DFT results

AuBi3O6 [P2/m]
functional: r2SCAN meta-GGA
remark: doubtful: two programs disagree under PBEsol
electron band mass: 1.07 mₑ

HgMgZnS3 [Cm]
functional: GAM
electron band mass: 0.18 mₑ